VNO2F6 [Cmmm], under 3 GPa pressure | HSE06+D3(BJ) | theoretical smallest direct gap 5.180 eV
PbZrO3 [Ima2] | GW (G0W0 from r2SCAN) | theoretical band gap 2.40 eV
Ti6ZnSn [Pm-3], on the lattice of Ti6ZnGa | HSE | theoretical band gap 0.00 eV
HfW [P21/m], lattice parameters set to TiW values | HSE | theoretical band gap 0.00 eV
BaSr2Ca2Te5 [C2/m] | PBEsol+D3 (remark: doubtful) | mean electron mass 0.30 electron masses
L12 Pt3Ni [Pm-3m] | N12 | density of states within about 0.4 eV of the Fermi level 1.547 states/eV per atom | spin polarisation near the Fermi level -21.63 % | largest spin moment on one atom 0.503 μB
3R-molybdenum disulfide [R3m], +1.2% shear, axes [1-100] and [0001] | GFN1-xTB (tight binding) (remark: doubtful: it relaxed to a cell whose proportions differ from the given one's by over 8%) | theoretical band gap 1.05 eV
SrPbMo2O8 [I-4] | r²SCAN | hole mass (harmonic mean over directions) 2.010 m_e | highest zone-centre vibration of the computed cell 893.7 cm⁻¹ | energy of mixing from PbMoO4 and SrMoO4 in the I41/a structure -0.271 meV/atom
CaPt2Sn [P4/mmm] | PET-OMat-S (machine-learned potential) (remark: without LO-TO splitting) | top optical phonon 232 cm⁻¹
NaLi3Sr2S4 [Cm] | GGA-PBEsol | transverse speed of sound in a polycrystal 3.154 km/s | elastic Debye temperature 377.2 K
RbVCl3 [P63/mmc], lattice parameters set to CsVCl3 values | HSE | largest spin moment on one atom 2.647 μB [experiment: unstrained RbVCl3 (P63/mmc): ordered moment 2.3 μB (for V, extrapolated to 0 K)]
SnSi3 [Cmcm], (100) biaxial strain, ε = -1.5% | GFN1-xTB (tight binding) | volume 23.4 Å³ per atom
Al2Zr2Zn [I4/mmm] | r²SCAN | energy of formation -0.32 eV per atom
Cs2ThCl4IBr [Cm] | r²SCAN | energy of formation -2.33 eV per atom
Pb4CdSe2Te3 [R3m] | r²SCAN (remark: without LO-TO splitting) | top optical phonon 140 cm⁻¹
Mg4IrCuGe2 [P-6m2] | GGA-PBEsol | volume 17.1 Å³ per atom
SrPd2Sb [R-3m] | BEEF-vdW | volume 24.7 Å³ per atom
Ge3SnS3Se [R3m] | PET-OMAD-S (machine-learned potential) | elastic constant C44 41.40 GPa | Poisson's ratio (Hill average) 0.263 | longitudinal speed of sound in a polycrystal 3.956 km/s | transverse speed of sound in a polycrystal 2.243 km/s | elastic Debye temperature 268.9 K
CaB2HfO6 [R-3c], (0001) biaxial strain, ε = -3.6% | r²SCAN (remark: without LO-TO splitting) | top optical phonon 1295 cm⁻¹
Ba2IrZnN [P4/mmm] | N12 | density of states within about 0.2 eV of the Fermi level 0.467 states/eV per atom
Mg4SiGeO8 [F-43m] | LDA | theoretical smallest direct gap 4.019 eV
LaCr2SiGeC [P4mm] | MN15-L | net moment 0.75 μB per atom
LaPdMgGa2 [F222] | HSE | theoretical band gap 0.00 eV
AuGaSe2 [P42/m], (110) biaxial strain, ε = +1% | PET-OMat-S (machine-learned potential) | lowest optical phonon at the zone centre (negative if imaginary) 40.60 cm⁻¹
CaAg5Mg [I-4m2] | GGA-PBEsol | lowest optical phonon at the zone centre (negative if imaginary) 62.63 cm⁻¹ | resistivity from phonons at 300 K (in the basal plane) 7.074 μΩ cm | resistivity from phonons at 300 K (along c) 7.009 μΩ cm | electron-phonon coupling constant λ 0.201 | electrons' mean free path at 300 K 19.84 nm
Mo2SeTe3 [Pm], uniaxial [100] strain of +1.5% | r2SCAN+D3(BJ) | lattice constant a 6.393 Å | lattice constant b 3.387 Å | lattice constant c 6.916 Å | density 7.250 g/cm³ | mean distance to the nearest neighbour 2.641 Å | shortest distance from Se to its first shell of neighbours 2.496 Å
copper, (110) biaxial strain, ε∥ = +1.5%, ε⊥ = 0 | LDA | density of states within about 0.2 eV of the Fermi level 0.291 states/eV per atom | mean Fermi velocity 11.12 10⁵ m/s | Drude plasma energy (mean over directions) 9.195 eV | resistivity times mean free path, ρλ (mean over directions) 6.502 10⁻¹⁶ Ω m² | energy relative to the unstrained cell 5.805 meV/atom | mean in-plane stress, positive in tension 5.810 GPa [experiment: unstrained Cu (Fm-3m): plasma energy 9.3 eV (bulk, Drude parameter)]
Pt2NiAl3 [R3m], (11-20) biaxial strain, ε = -0.5% | HSE | theoretical band gap 0.00 eV
CaLa2SnO6 [R3] | r²SCAN | volume 14.5 Å³ per atom
PtPd2Cu [Cmmm] | PET-OMat-S (machine-learned potential) (remark: without LO-TO splitting) | top optical phonon 233 cm⁻¹
CsCl-type TlY | GGA-PBEsol | density of states within about 0.2 eV of the Fermi level 0.713 states/eV per atom | mean Fermi velocity 3.746 10⁵ m/s | shear modulus (Hill average) 19.72 GPa | Young's modulus (Hill average) 53.44 GPa | elastic constant C11 71.47 GPa | elastic constant C12 56.17 GPa
MnPd2PtO6 [Cmmm] | GGA-PBEsol | net moment 0.35 μB per atom